Simulation summary

## CaZnAl intermetallic (P4/nmm, tetragonal)
SCAN+rVV10 results
calculated band gap: 0.0 eV